Computed values

crystal; symmetry; system; functional; remark; result
clean rutile GeO2(110) slab; -; ordered monolayer of the sulfonic acid C18H38O3S (R-SO3H → RSO3* + H*, R = octadecyl, H* on a surface anion); optB88-vdW on rev-vdW-DF2 geometries; "not checked against measurements; sensitive to the slab's thickness; a small difference, which magnifies errors; at one density or more, not every molecule is bonded to the surface; at one density or more, protons moved, so the layer isn't quite the equation's product"; reaction energy per added molecule (on going from 3.74 to 4.20 per nm², negative if favourable) -3.1 eV
monoclinic ZrO2; P21/c; Ru on Zr's site, charge +1, spin 3/2, about C1 symmetry, nucleus: O with 1 Ru at 1.93 Å and 2 Zr at 2.12 Å, 1.93 Å from the atom with the most spin; HSE06; -; "principal ¹⁷O hyperfine value (smallest in size) -2.65 MHz; principal ¹⁷O hyperfine value (middle in size) 4.17 MHz; principal ¹⁷O hyperfine value (largest in size) -12.3 MHz; core-polarization part of the isotropic ¹⁷O hyperfine coupling 3.64 MHz"
reaction Mo(PhMe)2* → Mo(cyclo[C(CH2)CHCHCHCHCH])(PhMe)* + H* on Mo(110) precovered with 9.1 NH per nm²; -; surface cell area 1.75 nm²; optB88-vdW//rev-vdW-DF2; "the same calculation in rev-vdW-DF2 missed its lab check on clean surfaces' barriers; the layer has a lower arrangement that the search missed; the barrier may be too high, as the path starts above the reactants' lowest state; the layer rearranges into a higher form than its reference, and a lower one may exist"; "activation barrier from the adsorbed reactant 0.95 eV; energy of the transition state less that on the clean surface, both relative to the gas 1.64 eV"
monoclinic HfO2; P21/c; Al on Hf's site next to Nb on Hf's site, charge +1, spin 1/2, about C1 symmetry, nucleus: Al with 6 O at 1.84 to 2.09 Å, part of the defect, 2.07 Å from the atom with the most spin; PBEsol on HSE06 geometries; a lower, rearranged state exists; net spin on the atom (in its Voronoi cell) -0.006 electrons
reaction H2O2 + Sn(OH)(OSnOH) → Sn(OH)(OOH) + Sn(OH)2 in aqueous solution; -; 1 M in pure H2O, no dissociation, no explicit solvent waters; ωB97M-V/SMD//B3LYP-D4; checked against only a few measurements; "Gibbs energy of reaction at 25 °C -3.2 kJ/mol; electronic energy of reaction 5.8 kJ/mol"
α-cristobalite SiO2(101) with 4.9 single silanols per nm²; -; band of the bend of OH bonded to Hf and Si (one mode per cell) at the reacting site after the step O-Hf(NEtMe)(OH)2* + H2O → O-Hf(OH)3* + HNEtMe (earlier: Hf(NEtMe)4 binds at O-H and loses NEtMe as HNEtMe, then H2O replaces the grafted group's NEtMe with OH, releasing HNEtMe (twice)), 1.6 nm² cell; PBEsol; "not checked against measurements; the product may have lower forms; rough, from few k-points"; infrared intensity (per cell, summed over both in-plane directions) 330 km/mol
pristine β-Si3N4(10-10); -; N atom (bonded to 2 H and C, and to Si of the surface) of intact adsorbed aniline, surface coverage 0.76 nm⁻²; PBEsol ΔSCF on r²SCAN+rVV10 geometries; "not checked against measurements; at best metastable, as a reacted form is lower; a bond of the surface opens"; core-level N 1s binding-energy shift (relative to N bonded to 2 H and C in gaseous aniline) 3.20 eV
wurtzite GaN doped with 33.3% Lu on the cation sites; -; (0001) film, +2% epitaxial strain, one Ga32Lu16N48 SQS supercell, single-domain state; r²SCAN+rVV10; this method missed its lab check; piezoelectric constant d33,f of a clamped film (along its normal) 11.65 pm/V
bare α-Al2O3(0001); -; ordered monolayer of the thiol C18H38S (R-SH → RS* + H*, R = octadecyl, H* on a surface anion), 3.41 molecules per nm², 2 per cell; BEEF-vdW on rev-vdW-DF2 geometries; "this kind of calculation missed its lab check; such changes were mostly too negative"; change in work function on coating (the step in the vacuum level, with no band bending) 1.07 eV
initially bare 4H-SiC(11-20), after adsorbing 7.5 Cl per nm²; -; 1.07 nm² cell; r²SCAN+rVV10; -; "mean Bader charge (added Cl bonded to 1 Si) -0.76 e; mean Cl-Si bond length (added Cl bonded to 1 Si) 2.047 Å"
Si(100)-(2×1) with Br-saturated dimers (1 Br on each dimer Si); -; one impact of a neutral 5 eV Cl atom, normal incidence, b(Br) = 0.93 Å and b(Si) = 0.70 Å, with Br 2.1 Å above the top and Si at it, Ts = 0 K, taken at maximum projectile force; RPBE on r²SCAN geometries; "not checked against measurements; one trajectory, not a mean"; potential energy (relative to the slab at rest and the projectile far away) 2.82 eV
a-In-Ga-O (cation ratio In:Ga = 1:5); -; O atom (bonded to 3 Ga at 1.87 to 1.99 Å), non-defective cell, melt-quench realization 4; r²SCAN with semicore states; "such values missed their lab check; a learned potential made the glass"; quadrupole coupling C_Q of ¹⁷O 3.36 MHz